* ordered Hf0.5Zr0.5VRe (Pmma), superlattice period 2 + 2: DFT-PBEsol mean Zr–neighbor distance (16 nearest neighbors) 3.073 Å